Calculations on BaMn2PSb (space group I4mm) with MACE-MPA-0 (machine-learned potential) yield a softest optical mode frequency at q = 0 (negative if unstable) of 92.13 cm⁻¹.

Calculations on Ga2AlAs3 (space group I-4m2) (-2.4% equibiaxial strain in (001)) with GFN1-xTB (tight binding) yield a softest optical mode frequency at q = 0 (negative if unstable) of 54.43 cm⁻¹.

With GGA-PBEsol, we obtain for MnCoGe (space group I4mm) a softest optical mode frequency at q = 0 (negative if unstable) of 195.3 cm⁻¹.

Calculations on SnHBr3 (space group P63) with MACE-MPA-0+D3(BJ) (machine-learned potential) yield a softest optical mode frequency at q = 0 (negative if unstable) of 39.73 cm⁻¹.

Calculations on CS2 (space group P42/mnm) (at 1.5 GPa) with HSE06+D3 yield a softest optical mode frequency at q = 0 (negative if unstable) of 58.64 cm⁻¹.

Calculations on Pb2H3I (space group P-3m1) with PET-OMat-S (machine-learned potential) yield a softest optical mode frequency at q = 0 (negative if unstable) of -519.4 cm⁻¹.

With MACE-MPA-0 (machine-learned potential), we obtain for Sc2ZnAl (space group P4/mmm) a softest optical mode frequency at q = 0 (negative if unstable) of 137.2 cm⁻¹.

With SevenNet-l3i5 (machine-learned potential), we obtain for Zn4CdS4Te (space group I4/m) a softest optical mode frequency at q = 0 (negative if unstable) of -153.1 cm⁻¹.

With EAM (force field), we obtain for PtCuNi (space group P3m1) a softest optical mode frequency at q = 0 (negative if unstable) of 43.17 cm⁻¹.

Calculations on Nb2MnAu9 (space group P4/mmm) with PET-OMat-S (machine-learned potential) yield a softest optical mode frequency at q = 0 (negative if unstable) of 24.48 cm⁻¹.

Calculations on Ti2Ir2Co2ZnAl (space group P-4m2) with GGA-PBEsol yield a softest optical mode frequency at q = 0 (negative if unstable) of 104.5 cm⁻¹.

Calculations on Ag6Co (space group R-3) with EAM (force field) yield a softest optical mode frequency at q = 0 (negative if unstable) of 92.89 cm⁻¹.

Calculations on MgZn3Se2Te2 (space group Cmmm) with GGA-PBEsol yield a softest optical mode frequency at q = 0 (negative if unstable) of -85.02 cm⁻¹, a reflectance (589 nm) of 38.96 %, a refractive index at 589 nm of 4.227, a k (589 nm) of 0.616, a refractive index at 193 nm of 1.637 and a k (193 nm) of 2.142.

With HSE12, we obtain for Hf2FeIn (space group P4/mmm) a softest optical mode frequency at q = 0 (negative if unstable) of 72.55 cm⁻¹.

Calculations on Fe5CoPt4 (space group Cmmm) with SevenNet-l3i5 (machine-learned potential) yield a softest optical mode frequency at q = 0 (negative if unstable) of -35.38 cm⁻¹.

Calculations on Fe2NiSn (space group P4/mmm) (at the lattice parameters of Ir2NiSn) with HSE yield a softest optical mode frequency at q = 0 (negative if unstable) of 96.90 cm⁻¹.